Formula & Space group & Case & Theory & Surface formation energy [J/m²] \\
\hline
YP (yttrium(III) phosphide) & Fm$\bar{3}$m, #225 & (001)-oriented surface, 11.2 Å film & PET-OMat-S (machine-learned potential) & 0.72 \\